Calculated properties

Formula	Case	Functional	Remark	ΔE_form (-2% biaxial strain, (001) plane, q = -1, E_F at VBM) [meV]
monoclinic hafnium oxide	Ba at the Hf position adjacent to a Cu interstitial defect, in its lowest form at each charge	HSE06 hybrid DFT	it may have changed its form; not checked against measurements	1026